First-principles data

[PBEsol ΔSCF on r2SCAN+rVV10 geometries] α-cristobalite SiO2(101) with 4.9 single silanols per nm², C atom (bonded to 3 H and N; one of 6 alike) of intact adsorbed Ga(NMe2)3, coverage 0.61 per nm² (remark: not checked against measurements; at best metastable, as a reacted form is lower): core-level C 1s binding-energy shift (relative to C bonded to 3 H and N in gaseous Ga(NMe2)3) = 0.21 eV
[r2SCAN ΔSCF on r2SCAN+rVV10 geometries] Ru(0001) with a quarter monolayer of atomic oxygen adsorbed at hcp hollows in a (2×2) arrangement, C atom (bonded to F and 2 C, and to Ru of the surface; one of 2 alike) of intact adsorbed hexafluorobutadiene, surface concentration Γ = 0.99 nm⁻² (remark: not checked against measurements; at best metastable, as a reacted form is lower; a bond of the surface opens): core-level C 1s binding-energy shift (relative to C bonded to 2 C and F in gaseous C4F6, after adding the adsorbate-free surface's work function) = -2.92 eV, initial-state part of the C 1s shift (relative to C bonded to 2 C and F in gaseous C4F6, after adding the adsorbate-free surface's work function) = 0.35 eV, final-state (screening) part of the C 1s shift (relative to C bonded to 2 C and F in gaseous C4F6, after adding the adsorbate-free surface's work function) = -3.27 eV
[RPBE ΔSCF on r2SCAN+rVV10 geometries] bare (111)-oriented rhodium surface, C atom (in CH3Cl2Si; bonded to 3 H and Si) of reacted SiMeCl3 (split into CH3Cl2Si (on Rh) and Cl (on Rh)), surface concentration Γ = 1.01 nm⁻² (remark: not checked against measurements; other products may be lower): core-level C 1s binding-energy shift (relative to C bonded to 3 H and Si in gaseous SiMeCl3, after adding the adsorbate-free surface's work function) = -1.79 eV
[PBEsol ΔSCF on r2SCAN+rVV10 geometries] hydroxylated monoclinic HfO2(-111) surface (2.3 terminal OH/nm², 2.3 bridging OH/nm²), C atom (bonded to 2 C and Si) of intact adsorbed SiPh(OMe)3, surface concentration Γ = 0.76 nm⁻² (remark: not checked against measurements): core-level C 1s binding-energy shift (relative to C bonded to 2 C and Si in gaseous SiPh(OMe)3) = -0.89 eV
[PBEsol ΔSCF on HSE06 geometries] SiO2 on the basal planes of 4H-SiC, C atom (bonded to 1 C at 1.38 Å and 2 Si at 1.84 to 1.87 Å; bonded to the added C; 3.3 Å into the 4H-SiC from the interface at the C face (000-1) of 4H-SiC) at interstitial C (charge 0; 2.4 Å into the 4H-SiC from the interface at the C face (000-1) of 4H-SiC) in a stack (remark: atoms' shifts narrowly missed their lab check; one small model of the interface): ΔEB(C 1s) relative to the same atom in the defect-free system = 0.34 eV, C 1s core-level shift in the initial-state approximation, with respect to the same atom in the absence of the defect = 0.56 eV, ΔEB^final(C 1s), screening term only, vs. the same atom without the defect = -0.22 eV
[HSE06 ΔSCF on r2SCAN+rVV10 geometries] bare Si(100), with buckled dimers (p(2×2)), C atom (in C9H17HfN2; bonded to H, 2 C and Hf; one of 5 alike) of the adsorbed product of the step HfCp(NMe2)3 → Hf(C5H5)(NMe2)2* + NMe2*, coverage 0.85 per nm² (remark: not checked against measurements; the product may have lower forms): shift in carbon 1s binding energy from that of carbon bonded to H, 2 C and Hf in gaseous cyclopentadienyltris(dimethylamido)hafnium = 0.22 eV
[HSE06 ΔSCF on r2SCAN+rVV10 geometries] hydroxylated (111)-oriented slab of bixbyite In2O3 with 3.4 bridged OH groups per nm², C atom (in C6H6N; bonded to N and 2 C) of the adsorbed product of the step OH* + aniline → NHPh* + H2O, surface concentration Γ = 0.56 nm⁻² (remark: not checked against measurements; the product may have lower forms): C 1s XPS chemical shift with respect to aniline in the gas phase (C bonded to N and 2 C) = -1.26 eV
[r2SCAN ΔSCF on r2SCAN+rVV10 geometries] bare Mo(110), C atom (bonded to H and 2 C, and to Mo of the surface; C-C 1.43 to 1.45 Å, C-surface Mo 2.53 Å) of intact adsorbed pyridine, coverage 0.89 per nm² (remark: not checked against measurements): core-level C 1s binding-energy shift (relative to C bonded to H and 2 C in gaseous pyridine, 1.39 and 1.39 Å from its heavy neighbours, after adding the adsorbate-free surface's work function) = -1.83 eV, initial-state part of the C 1s shift (relative to C bonded to H and 2 C in gaseous pyridine, 1.39 and 1.39 Å from its heavy neighbours, after adding the adsorbate-free surface's work function) = 1.31 eV, final-state (screening) part of the C 1s shift (relative to C bonded to H and 2 C in gaseous pyridine, 1.39 and 1.39 Å from its heavy neighbours, after adding the adsorbate-free surface's work function) = -3.14 eV
[r2SCAN ΔSCF on r2SCAN+rVV10 geometries] bare a-InGaZnO4, C atom (bonded to H, 2 C and Ru; one of 8 alike) of intact adsorbed Ru(EtCp)2, surface concentration Γ = 0.86 nm⁻² (remark: not checked against measurements; one small patch, and a learned potential made the glass; a bond of the surface opens): core-level C 1s binding-energy shift (relative to C bonded to H, 2 C and Ru in gaseous Ru(EtCp)2, 1.43, 1.43 and 2.18 Å from its heavy neighbours) = 1.31 eV, initial-state part of the C 1s shift (relative to C bonded to H, 2 C and Ru in gaseous Ru(EtCp)2, 1.43, 1.43 and 2.18 Å from its heavy neighbours) = 2.23 eV, final-state (screening) part of the C 1s shift (relative to C bonded to H, 2 C and Ru in gaseous Ru(EtCp)2, 1.43, 1.43 and 2.18 Å from its heavy neighbours) = -0.92 eV
[PBEsol ΔSCF on r2SCAN+rVV10 geometries] OH-terminated m-ZrO2(-111) (4.5 bridging OH nm⁻²), C atom (in C7H11HfN; bonded to H, 2 C and Hf; one of 5 alike) of the adsorbed product of the step O-H* + O-Hf(C5H5)(NMe2)2* → (O)2Hf(C5H5)(NMe2)* + HNMe2 (earlier: HfCp(NMe2)3 binds at O-H and loses NMe2 as HNMe2), surface concentration Γ = 0.75 nm⁻² (remark: not checked against measurements; the product may have lower forms): shift in carbon 1s binding energy from that of carbon bonded to H, 2 C and Hf in gaseous cyclopentadienyltris(dimethylamido)hafnium = -0.41 eV
[PBEsol ΔSCF on r2SCAN+rVV10 geometries] H/Si0.5Ge0.5(100)-(2×1) with two H per dimer, one on each atom, C atom (in C5H9O2; bonded to 2 C and O) of reacted acetylacetone (enol) (turned into C5H9O2 (with H from the slab, on Si)), surface concentration Γ = 0.82 nm⁻² (remark: not checked against measurements; one random arrangement of the alloy; other products may be lower): ΔBE(C 1s) vs. C bound to O and 2 C in Hacac(g), with bonds of 1.25, 1.43 and 1.50 Å to heavy atoms = -2.18 eV
[PBEsol ΔSCF on r2SCAN+rVV10 geometries] clean RuAl(110), C atom (bonded to 2 H, C and Ga, and to Ru of the surface) of intact adsorbed GaEt3, surface concentration Γ = 1.00 nm⁻² (remark: not checked against measurements; partly dissociated, with a bond stretched by over 18%; at best metastable, as a reacted form is lower): core-level C 1s binding-energy shift (relative to C bonded to 2 H, C and Ga in gaseous GaEt3, after adding the adsorbate-free surface's work function) = -1.10 eV
[r2SCAN ΔSCF on r2SCAN+rVV10 geometries] OH-terminated amorphous Al2O3 (7.2 OH nm⁻²), C atom (bonded to H, C and N; 1.0 Å above the adsorbate-free surface's top heavy atom) of intact adsorbed imidazole, surface concentration Γ = 0.90 nm⁻² (remark: not checked against measurements; one small patch, and a learned potential made the glass; the surface is metastable, as it has a lower form): core-level C 1s binding-energy shift (relative to C bonded to H, C and N in gaseous imidazole, 1.37 and 1.37 Å from its heavy neighbours) = 0.63 eV, initial-state part of the C 1s shift (relative to C bonded to H, C and N in gaseous imidazole, 1.37 and 1.37 Å from its heavy neighbours) = 1.56 eV, final-state (screening) part of the C 1s shift (relative to C bonded to H, C and N in gaseous imidazole, 1.37 and 1.37 Å from its heavy neighbours) = -0.93 eV
[PBEsol ΔSCF on r2SCAN+rVV10 geometries] bare CoSi2(111), ending in a Si-Co-Si trilayer, C atom (in C2H3O; bonded to O and C, and to Co of the surface) of reacted acetic acid (split into C2H3O (on Co and Si) and OH (on Si)), coverage 0.91 per nm² (remark: not checked against measurements; other products may be lower): C 1s core-level shift (CLS) referenced to C with 2 O and one C as neighbors in the free AcOH molecule, with the surface's pre-adsorption work function added = -4.68 eV
[PBEsol ΔSCF on r2SCAN+rVV10 geometries] bare (110)-oriented tungsten surface, C atom (in C3H9Si; bonded to 3 H and Si, and to W of the surface; one of 2 alike) of reacted SiHMe3 (split into C3H9Si (on W) and H (on W)), surface concentration Γ = 0.88 nm⁻² (remark: not checked against measurements; other products may be lower): core-level C 1s binding-energy shift (relative to C bonded to 3 H and Si in gaseous SiHMe3, after adding the adsorbate-free surface's work function) = -1.13 eV
[r2SCAN ΔSCF] c-BN, complex of a C dopant on a B site and a B vacancy, charge -2, atom: C with 4 N at 1.39 to 1.57 Å, part of the defect (remark: such values missed their lab check): C 1s core-level shift with respect to C_N in the -1 charge state = 7.39 eV, initial-state C 1s binding-energy shift with respect to the C_N defect with charge -1 = 7.60 eV, final-state contribution to the C 1s core-level shift relative to C on the N site in charge state -1 = -0.21 eV